Computed values

With r2SCAN on HSE06 geometries, we obtain for Ca on Zr's site next to Ta on Zr's site in monoclinic ZrO2 [P21/c] (charge -2, spin 1/2, about C1 symmetry, nucleus: Zr with 7 O at 2.06 to 2.27 Å, 3.43 Å from the atom with the most spin) (remark: hardly checked against measurements for such a metal; the isotropic part is numerically unsure by about 3 MHz; the isotropic part lacks core polarization; in a test radical the isotropic part was over 25% off the all-electron value) an isotropic hyperfine parameter a for zirconium-91 of -8.95 MHz.